SevenNet-l3i5 (machine-learned potential) gives La2Fe2Al2C (space group C2/m) a lowest ω_opt(Γ) (< 0 if imaginary) of 92.92 cm⁻¹.
HSE12s predicts that TiPtAg (space group I4mm) has a lowest ω_opt(Γ) (< 0 if imaginary) of 129.5 cm⁻¹.
PBEsol predicts that tetragonal Rb2TeBr4 (space group #139) has a lowest ω_opt(Γ) (< 0 if imaginary) of 25.01 cm⁻¹, an orientationally averaged electronic relative permittivity ε_r,∞ of 3.500 and a long-wavelength index of refraction (isotropic average) of 1.871.
r2SCAN gives rhombohedral cobalt tungsten fluoride CoWF6 (space group #148) a lowest ω_opt(Γ) (< 0 if imaginary) of -181.1 cm⁻¹.